First-principles data

I-doped ZnSe (F-43m, 6.25% of Se sites substituted, 1.4×10²¹ cm⁻³), periodic dopants in the neutral charge state, lattice vectors of the r2SCAN-relaxed undoped host, spin-orbit effects omitted by r2SCAN (remark: the same calculation in HSE06 missed its lab check; the sampled k-points may miss some valleys) → rise of the absorption edge (undoped host with as many electrons in jellium) 1.451 eV, optical effective mass (undoped host with as many electrons in jellium) 0.407 m_e, unscreened plasma energy (undoped host with as many electrons in jellium) 2.16 eV
Ge:Cd (Fd-3m, 3.12 at.% substitutional, N_Cd = 1.4×10²¹ cm⁻³), non-SOC calculation, ordered array of neutral impurities, host at its undoped r2SCAN lattice constants, conduction band edge defined at L by r2SCAN (remark: the same calculation in HSE06 missed its lab check) → rise of the absorption edge (undoped host with as many holes in rigid bands) 1.310 eV, optical effective mass (undoped host with as many holes in rigid bands) 0.359 m_e, unscreened plasma energy (undoped host with as many holes in rigid bands) 3.24 eV
bulk GaSb (F-43m) in which 1.56% of the gallium sites are occupied by silicon (impurity density 2.7×10²⁰ cm⁻³), non-SOC calculation, ordered array of charge-neutral dopants, undoped r2SCAN+rVV10 cell parameters by LAK on r²SCAN geometries (remark: the same calculation in HSE06 missed its lab check) → rise of the absorption edge (undoped host with as many electrons in rigid bands) 0.387 eV, optical effective mass (undoped host with as many electrons in rigid bands) 0.162 m_e, unscreened plasma energy (undoped host with as many electrons in rigid bands) 1.53 eV
bulk CdTe (F-43m) in which 3.12% of the tellurium sites are occupied by chlorine (impurity density 4.5×10²⁰ cm⁻³), non-SOC calculation, ordered array of charge-neutral dopants, undoped r2SCAN+rVV10 cell parameters by TASK on r²SCAN geometries (remark: the same calculation in HSE06 missed its lab check) → rise of the absorption edge (undoped host with as many electrons in rigid bands) 0.989 eV, optical effective mass (undoped host with as many electrons in rigid bands) 0.396 m_e, unscreened plasma energy (undoped host with as many electrons in rigid bands) 1.25 eV
W_Zn-doped Zn$_{2}$SnO$_{4}$ (P$_{4122}$) at 6.25% site fraction, 1.5×10²¹ W/cm³, periodic neutral impurity centers of point group 2, first coordination shell of 6 O, pristine r2SCAN lattice vectors, non-SOC calculation by r2SCAN (remark: the same calculation in HSE06 missed its lab check) → rise of the absorption edge (undoped host with as many electrons in rigid bands) 1.375 eV, optical effective mass (undoped host with as many electrons in rigid bands) 0.471 m_e, unscreened plasma energy (undoped host with as many electrons in rigid bands) 2.13 eV
bulk InSb (F-43m) in which 1.56% of the antimony sites are occupied by selenium (impurity density 2.3×10²⁰ cm⁻³), non-SOC calculation, ordered array of charge-neutral dopants, undoped r2SCAN+rVV10 cell parameters by TASK on r²SCAN geometries (remark: the same calculation in HSE06 missed its lab check; the sampled k-points may miss some valleys) → rise of the absorption edge (undoped host with as many electrons in jellium) 0.956 eV, optical effective mass (undoped host with as many electrons in jellium) 0.175 m_e, unscreened plasma energy (undoped host with as many electrons in jellium) 1.33 eV
γ-InSe (R3m) with As on 6.25% of the Se sites (1.1×10²¹ cm⁻³), bulk layered crystal, periodic array of neutral dopants, site beside 3 In (in its layer's lower half, along z), at the undoped r2SCAN+rVV10 lattice, site symmetry 3m, no spin-orbit coupling by r²SCAN on r²SCAN+rVV10 geometries (remark: the same calculation in HSE06 missed its lab check; another form is close in energy, and other methods may prefer it) → rise of the absorption edge (undoped host with as many holes in rigid bands) 0.889 eV, optical effective mass (undoped host with as many holes in rigid bands) 0.668 m_e, unscreened plasma energy (undoped host with as many holes in rigid bands) 1.48 eV
Cd_In-substituted γ-InSe (R3m) at an Cd fraction of 3.12% on the In site, 5.3×10²⁰ cm⁻³, bulk layered, fixed cell of the undoped crystal (r2SCAN+rVV10), periodic neutral dopants, lower-half site (along z) with 3 Se and 1 In nearest neighbors, 3m site, SOC excluded by r²SCAN on r²SCAN+rVV10 geometries (remark: the same calculation in HSE06 missed its lab check; another form is close in energy, and other methods may prefer it) → rise of the absorption edge (undoped host with as many holes in rigid bands) 0.611 eV, optical effective mass (undoped host with as many holes in rigid bands) 0.548 m_e, unscreened plasma energy (undoped host with as many holes in rigid bands) 1.16 eV